We ran PBE on NaOCN [Fdd2, No. 43] and found that its formation enthalpy is -0.91 eV atom⁻¹.
We ran r2SCAN on lithium iron copper arsenide (LiFe2CuAs2) [P4/nmm, No. 129] and found that its formation enthalpy is -0.25 eV atom⁻¹.
We ran r2SCAN on NaAg3Bi2O6 [P-6c2] and found that its formation enthalpy is -0.87 eV atom⁻¹.
When iron zinc carbide (Fe6Zn2C) [Fm-3m, No. 225] is calculated with r2SCAN, the formation enthalpy is 0.07 eV atom⁻¹.
We ran r²SCAN+U on TiOF2 [Amm2, No. 38] and found that its formation enthalpy is -3.50 eV atom⁻¹.
We ran PBE on Sc3Zr2Sb3 [P63/mcm] and found that its formation enthalpy is -0.83 eV atom⁻¹.
We ran r2SCAN on Hf(CN2)2 [C2/c, No. 15] and found that its formation enthalpy is -0.61 eV atom⁻¹.
We ran r2SCAN on potassium vanadium oxide (K3VO4) [Pmn21, No. 31] and found that its formation enthalpy is -2.36 eV atom⁻¹.